{"compound": "ordered W0.5Mo1.5C", "space_group": "No. 3", "system": "neutral interstitial O, 24-atom host supercell", "method": "LDA", "density of states within about 0.4 eV of the Fermi level [states/eV per atom]": 0.575}
{"compound": "Co3N", "space_group": "P6322", "system": "C substituting for N, 1 in 6", "method": "HSE06", "remark": "doubtful: the cell isn't fully relaxed", "density of states within about 0.4 eV of the Fermi level [states/eV per atom]": 0.167, "spin polarisation near the Fermi level [%]": -54.39, "net spin moment of the cell [μB]": 37.01, "largest spin moment on one atom [μB]": 2.343}
{"compound": "Rb2NbF6", "space_group": "No. 164", "system": "F-site O, doped with 5.56% oxygen", "method": "r2SCAN-L", "remark": "doubtful: the cells may differ in a second way, such as a distortion that only some of them made, so their differences needn't come from the stated change", "density of states within about 0.4 eV of the Fermi level [states/eV per atom]": 0.040}
{"compound": "HgFeC4N4S4", "space_group": "No. 82", "system": "neutral C-on-N antisite defect, 28-atom host supercell", "method": "HSE06", "density of states within about 0.4 eV of the Fermi level [states/eV per atom]": 0.004, "net spin moment of the cell [μB]": 9, "largest spin moment on one atom [μB]": 3.733}
{"compound": "LaZnGe", "space_group": "No. 63", "method": "HSE06", "density of states within about 0.4 eV of the Fermi level [states/eV per atom]": 0.503}
{"compound": "ordered In0.625Ga0.375Te", "space_group": "No. 139", "system": "neutral In-on-Te antisite defect (next to 1 Ga and 5 In), 32-atom host supercell", "method": "r2SCAN+D3(BJ)", "density of states within about 0.4 eV of the Fermi level [states/eV per atom]": 0.384}
{"compound": "Hf2WGa2", "space_group": "P4/mbm", "system": "neutral W-on-Hf antisite, 30-atom cell", "method": "optPBE-vdW", "density of states within about 0.4 eV of the Fermi level [states/eV per atom]": 0.504}
{"compound": "RuIrCo2Zn12", "space_group": "No. 42", "method": "r2SCAN", "density of states within about 0.4 eV of the Fermi level [states/eV per atom]": 0.418}
{"compound": "ScZrCoZn", "space_group": "No. 216", "system": "Zr-site Hf, doped with 25% hafnium", "method": "WC", "density of states within about 0.4 eV of the Fermi level [states/eV per atom]": 0.807}
{"compound": "TaV2Mn3", "space_group": "No. 123", "system": "neutral vacancy on the Mn sublattice (next to 6 Mn, 4 Ta and 4 V), 24-atom host supercell", "method": "HISS", "density of states within about 0.4 eV of the Fermi level [states/eV per atom]": 0.224}
{"compound": "Sr2CaCu3O6", "space_group": "No. 12", "method": "HSE12s+SOC", "density of states within about 0.4 eV of the Fermi level [states/eV per atom]": 0.148, "energy of mixing from SrCuO2 and CaCuO2 in the P4/mmm structure [meV/atom]": 8.401}
{"compound": "LaYOs4", "space_group": "No. 216", "system": "Y-site Lu, 1 of 4 replaced", "method": "HSE06", "density of states within about 0.4 eV of the Fermi level [states/eV per atom]": 0.745}
{"compound": "Ca2Cu3Zn", "space_group": "No. 69", "system": "neutral Zn-on-Cu antisite defect (site 1 of 2), 36-atom host supercell", "method": "r2SCAN+rVV10", "density of states within about 0.4 eV of the Fermi level [states/eV per atom]": 0.442}
{"compound": "MnAl6", "space_group": "No. 63", "method": "PBEsol", "density of states within about 0.4 eV of the Fermi level [states/eV per atom]": 0.342}
{"compound": "Ti4NiC2", "space_group": "Cmcm", "method": "HSE06", "density of states within about 0.4 eV of the Fermi level [states/eV per atom]": 0.381}
{"compound": "ZrFe4Al8", "space_group": "I4/mmm", "system": "neutral Al vacancy (14-fold site), 26-atom cell", "method": "PBEsol", "density of states within about 0.4 eV of the Fermi level [states/eV per atom]": 0.633, "spin polarisation near the Fermi level [%]": -21.07, "net spin moment of the cell [μB]": 9.57, "largest spin moment on one atom [μB]": 1.365}
{"compound": "SrRh2Sn2", "space_group": "Cmme", "system": "In substituting for Sn (5-fold site), 1 in 12", "method": "HSEsol", "density of states within about 0.4 eV of the Fermi level [states/eV per atom]": 0.390}
{"compound": "L10 CoPt", "space_group": "P4/mmm", "system": "Lu substituting for Pt, 1 in 16", "method": "r2SCAN", "density of states within about 0.4 eV of the Fermi level [states/eV per atom]": 0.804, "spin polarisation near the Fermi level [%]": -63.70, "net spin moment of the cell [μB]": 37.42, "largest spin moment on one atom [μB]": 2.149}
{"compound": "Ta2NbMoSe8", "space_group": "No. 187", "method": "optB88-vdW", "density of states within about 0.4 eV of the Fermi level [states/eV per atom]": 0.545}
{"compound": "inverse Heusler Mn2RuSn", "space_group": "No. 216", "method": "PBEsol", "remark": "doubtful", "density of states within about 0.4 eV of the Fermi level [states/eV per atom]": 0.732, "spin polarisation near the Fermi level [%]": 56.56, "largest spin moment on one atom [μB]": 3.177}
{"compound": "WGe2", "space_group": "I4/mmm", "system": "Re substituting for W, 1 in 9", "method": "revTPSS", "density of states within about 0.4 eV of the Fermi level [states/eV per atom]": 0.245}
{"compound": "CrFe4Rh", "space_group": "No. 216", "system": "neutral Fe-on-Rh antisite defect, 24-atom host supercell", "method": "HSE06", "density of states within about 0.4 eV of the Fermi level [states/eV per atom]": 0.343, "spin polarisation near the Fermi level [%]": 46.48, "net spin moment of the cell [μB]": 60.29, "largest spin moment on one atom [μB]": 3.172}
{"compound": "Ti2Rh3Cu", "space_group": "No. 164", "system": "neutral vacancy on the Cu sublattice, 36-atom host supercell", "method": "r2SCAN", "density of states within about 0.4 eV of the Fermi level [states/eV per atom]": 0.391}
{"compound": "half-Heusler MgNiSb", "system": "Mg-site Cd, doped with 25% cadmium", "method": "r2SCAN", "density of states within about 0.4 eV of the Fermi level [states/eV per atom]": 0.483}